MnNbVO6 (P1) | vdW-DF-C09 | magnetization M 0.6 μ_B/atom
monoclinic Zn2HgCd3Te6 (Cm, no. 8) | PET-MAD-S 1.6 (machine-learned potential) (remark: without LO-TO splitting) | top zone-centre optical mode 177 cm-1